Calculated properties

Formula  Space group  System  Theory  Remark  Result  measured
cubic WNb3  Fm-3m  (110)-oriented surface, 6.9 Å film  PBE  -  E_surf 2.42 J/m²  -
TiSi  -  (100) film, about 13 Å thick, with Cu for the outermost Si  PBEsol  -  N(E) within ~0.2 eV of EF 0.688 states/eV per atom; DOS spin polarization near EF 19.79 %; highest spin moment of any atom 0.473 Bohr magnetons  -
2H-gallium phosphide  -  (11-20)-oriented surface, 3.8 Å film  SevenNet-l3i5 (machine-learned potential)  -  E_surf 0.54 J/m²  GaP (zinc-blende, F-43m): surface energy = 1.9 J/m² ((110) face)
AlInN2  P3m1  -  GW (G0W0@PBE)  -  theoretical band-gap energy 1.75 eV  Al0.5In0.5N (alloy, wurtzite, P63mc): optical gap = 2.56 eV (film, sputtered on sapphire, degenerate n-type 10^20-10^21 cm-3, Burstein-Moss shifted)
LiSbSe2  -  sulfur substituting for selenium (6-fold site) in a sheet, 1 in 16  PBE  -  E_vac − E_VBM 4.49 eV  -
trigonal Ge2Bi2Se5  P-3m1  2D slab, 2 layers  r2SCAN+rVV10  -  theoretical band-gap energy 0.69 eV  -
CoAl  R-3m  -  PBE  -  a-axis lattice constant 2.710 angstrom; unit cell dimension c 24.50 angstrom; calculated density 5.495 g/cm^3; average nearest-neighbor distance 2.471 angstrom; min. internuclear distance 2.439 angstrom  CoAl (B2, Pm-3m): density = 6.14 g/cm³ (from lattice parameters)
tetragonal ZnAuLa2  P4/mmm  -  PET-OMat-S (machine-learned potential)  -  elastic stiffness constant C44 21.51 GPa; Poisson's ratio (Voigt–Reuss–Hill average) 0.332; aggregate compressional wave velocity VP 3.035 km/s; speed of sound (shear waves, polycrystal) 1.523 km/s; Debye temperature from elastic wave velocities 169.9 K  -
rhombohedral GaInAsSb  R3m  (11-20)-oriented surface, 6.6 Å film  r2SCAN  -  theoretical band-gap energy 0.37 eV  -
tetragonal AlInSb2  P-4m2  neutral indium vacancy defect, 32-atom cell, from the pure elements  PBE  -  E_f 2.39 eV  -
orthorhombic LiC  Immm  (010)-oriented surface, 7.2 Å film  PET-MAD-S 1.6 (machine-learned potential)  -  E_surf 0.97 J/m²  -
cubic barium titanate  -  -  PBE  -  maximum zone-centre vibrational frequency of the computational cell 709.0 cm^-1  -
ScInN2  C2/m  -  PBE  doubtful  electron effective mass m* 0.45 m_e  -
monoclinic SnSi5Ge5C  Pm  -  LDA  doubtful: it includes the strain energy of another functional's geometry  mixing enthalpy with respect to Pm SnSi5Ge6 and Pm SnSi5C6 189.4 meV atom⁻¹  -
monoclinic Al2In6Sb5As3  C2  -  MACE-MPA-0 (machine-learned potential)  -  formation energy per atom -0.18 eV/atom  -
hexagonal Sn2CuAu  P-6m2  neutral tin vacancy defect (next to 6 Au), 32-atom cell, from the pure elements  PBEsol  doubtful  E_f 1.52 eV  -